Computed values

MgCd2Se2S (Cmc21, orthorhombic)
functional: r2SCAN+rVV10
specific isochoric heat capacity cv at T = 298 K: 0.319 kJ/(kg K)

lanthanum monosilicate (C2/c, monoclinic)
functional: r2SCAN
specific isochoric heat capacity cv at T = 298 K: 0.389 kJ/(kg K)

ZrOS (P213)
functional: r2SCAN
specific isochoric heat capacity cv at T = 298 K: 0.442 kJ/(kg K)

Mg2CdSe3 (Cc, monoclinic)
functional: r2SCAN+rVV10
specific isochoric heat capacity cv at T = 298 K: 0.351 kJ/(kg K)

Sn2Te5 (C2/m, monoclinic)
functional: r2SCAN+rVV10
specific isochoric heat capacity cv at T = 298 K: 0.196 kJ/(kg K)

ZnNiF5 (C2/c)
functional: r2SCAN+U
specific isochoric heat capacity cv at T = 298 K: 0.662 kJ/(kg K)

Tl2SeO4 (Pnma)
functional: r2SCAN
specific isochoric heat capacity cv at T = 298 K: 0.257 kJ/(kg K)

C4H6Mn2O6 (P21/c)
functional: r2SCAN+U+rVV10
specific isochoric heat capacity cv at T = 298 K: 0.877 kJ/(kg K)

BaSrPdF6 (Aea2)
functional: r2SCAN
specific isochoric heat capacity cv at T = 298 K: 0.448 kJ/(kg K)

dizinc stannate (Cmmm, orthorhombic)
functional: r2SCAN
specific isochoric heat capacity cv at T = 298 K: 0.434 kJ/(kg K)

Ca2NiCoSi4O12 (C2)
functional: r2SCAN+U
specific isochoric heat capacity cv at T = 298 K: 0.669 kJ/(kg K)

MgHgTe2 (P-4m2, tetragonal)
functional: r2SCAN+rVV10
specific isochoric heat capacity cv at T = 298 K: 0.199 kJ/(kg K)